First-principles data

Q: What does LDA give for HfPtCl6 [P312] (P = 3 GPa)?
A: The DOS within ~0.2 eV of EF is 0.794 states/eV per atom.

Q: What does optB88-vdW give for LaFeAl2O6 [P4/mmm] (remark: doubtful)?
A: The DOS within ~0.2 eV of EF is 0.142 states/eV per atom and the spin polarization near EF is -85.03 %.

Task: estimate the LDA result for MnNbCl6 [P-31m] (remark: doubtful).
Answer: DOS within ~0.2 eV of EF 0.310 states/eV per atom and spin polarization near EF -82.10 %

Task: estimate the PBE+SOC result for NiGe [Pm-3m].
Answer: DOS within ~0.2 eV of EF 0.531 states/eV per atom and ⟨vF⟩ 6.235 10⁵ m/s